formula; symmetry; system; functional; remark; ²⁵Mg isotropic hyperfine coupling constant [MHz]; anisotropic ²⁵Mg hyperfine coupling constant b (A∥ = a + 2b) [MHz]
MgO; Fm-3m; N on O's site next to N on O's site, charge +2, spin 1, about D2h symmetry, nucleus: Mg with 5 O at 2.03 to 2.11 Å and 1 N at 2.34 Å, 2.34 Å from the atom with the most spin, mean of 4 alike; HSE06 hybrid DFT; the isotropic part lacks core polarization; -2.63; -0.55